Simulation summary

bare TiN(100), surface Ti atom (bonded to 5 N, and to I of the adsorbate; 0.1 Å below the adsorbate-free surface's top heavy atom; one of 4 alike) beside intact adsorbed HfI4, coverage 0.86 per nm²
functional: r2SCAN ΔSCF on r2SCAN+rVV10 geometries
remark: its lab check passed, but had no case like this; its calibration, in a metal, may not carry over
BE(Ti 2p3/2) relative to the Fermi edge with single-line experimental calibration: 454.75 eV

bare rutile TiO2(110), surface Ti atom (bonded to 5 O, and to N of the adsorbate; 0.9 Å below the adsorbate-free surface's top heavy atom) beside the adsorbed product of the step SiMe3(NMe2) → SiMe3* + NMe2*, coverage 0.87 per nm²
functional: r2SCAN ΔSCF on r2SCAN+rVV10 geometries
remark: its lab check passed, but had no case like this; its calibration, in a metal, may not carry over; the product may have lower forms; less sure for a transition metal in a compound
Ti 2p3/2 BE (vs. E$_{vac}$ of the adsorbate-free surface, one-point calibration to experiment): 463.18 eV

monoclinic HfO2(010) between TiN(001) electrodes with 3.7 more O per nm², Ti atom (bonded to 5 N at 1.94 to 2.15 Å; 2.3 Å from the defect's centre; in the electrode's outer plane) at an O vacancy (2.0 Å into the monoclinic HfO2(010) from the electrode's outer plane) in a stack
functional: LAK ΔSCF on r2SCAN geometries
remark: atoms' shifts narrowly missed their lab check; one small model of the interface; a lower structure may be missing
Ti 2p3/2 XPS peak position in binding energy (E$_F$ = 0, calibrated to one measured peak): 455.02 eV
ΔE$_B$(Ti 2p) relative to the electrode-interior average without the defect: 0.18 eV

bare (001) surface of C54-TiSi$_2$, surface Ti atom (bonded to H and 8 Si, and to C and Ga of the adsorbate; 0.1 Å above the adsorbate-free surface's top heavy atom) beside intact adsorbed GaEt3, at a coverage of 0.64/nm²
functional: r2SCAN ΔSCF on r2SCAN+rVV10 geometries
remark: its lab check passed, but had no case like this; the thin slab distorts; the surface is metastable, as it has a lower form; its calibration, in a metal, may not carry over; at best metastable, as a reacted form is lower
BE(Ti 2p3/2) relative to the Fermi edge with single-line experimental calibration: 454.08 eV